Calculated properties

compound, functional, remark, copper-hydrogen distance in the activated complex (bond being broken) [Å], H–H distance at the transition state (forming bond) [Å], "abs(ν_imag) at the TS, rigid slab [cm^-1]", "q_ads(TS), net Bader charge [e]", ZPE correction to the forward barrier [eV]
reaction CuH* + H* → Cu* + H2* on Al-terminated θ-CuAl2(001), rev-vdW-DF2, "the saddle is only one stage's, and another may be higher; DFT didn't follow the whole path", 1.53, 1.29, 1132, -1.11, -0.05